Simulation summary

| formula | space group | functional | remark | highest-frequency Γ mode without LO–TO splitting [cm-1] |
|---|---|---|---|---|
| Ga1 La2 Si2 | P4/mbm | HISS | without LO-TO splitting | 405 |